Formula; Space group; Theory; Energy of formation [eV per atom]
U₂N₂Te; I4/mmm; DFT (LDA); -1.4